First-principles data

α-cristobalite SiO₂(101) at a single-silanol coverage of 4.9 groups/nm², etch step (*O)Si(CH3)3 + H2O(g) → *OH + Si(CH3)3(OH)(g) (H2O breaking the last Si-O back bond), periodic slab with a lateral area of 1.63 nm²
functional: r²SCAN+rVV10
E_HOMO (slab, before reaction, vs. vacuum): -7.30 eV
LUMO level of the slab before the etch step (E_vac = 0): -1.37 eV
outward dipole moment of the cell at the TS relative to the unreacted surface: -0.09 e Å